At the PBEsol level, V_Cd[0] (site 2 of 3) in CdZnO2 (#156) (36 atoms per supercell) (remark: doubtful: the moment doesn't fit the electron count, so bands are partly filled on this k-mesh) shows a total spin moment ms of the cell of 1.225 μ_B and a largest local spin magnetic moment μ_spin of 0.311 μ_B. At the PBEsol level, V_In[0] in InGaAl2N4 (#111) (32 atoms per supercell) shows a total spin moment ms of the cell of 3 μ_B and a largest local spin magnetic moment μ_spin of 0.460 μ_B.